First-principles data

PBEsol on r2SCAN geometries run on monoclinic HfO2(010) between TiN(001) electrodes, C on O's site (2.2 Å into the monoclinic HfO2(010) from the electrode's outer plane; nearest its centre are C at 0.0 Å, Ti at 2.0 Å and Hf at 2.1 Å) in a stack (remark: atoms' shifts narrowly missed their lab check; one small model of the interface; the stack has a lower, rebuilt form; includes a wider rearrangement of the stack) finished: initial-state Ti 2p BE with the defect minus that without it, for one atom 2.0 Å from the defect center = -0.05 eV, defect-induced initial-state Hf 4f binding-energy shift for one atom 2.1 Å from the defect center (lower-valued of 2 site types at that distance) = -0.75 eV, defect-induced initial-state Hf 4f binding-energy shift for one atom 2.1 Å from the defect center (higher-valued of 2 site types at that distance) = -0.48 eV, initial-state Hf 4f BE with the defect minus that without it, for one atom 2.4 Å from the defect center = -0.11 eV, initial-state O 1s BE with the defect minus that without it, for one atom 2.6 Å from the defect center = 0.10 eV, initial-state O 1s BE with the defect minus that without it, for one atom 2.7 Å from the defect center = -0.87 eV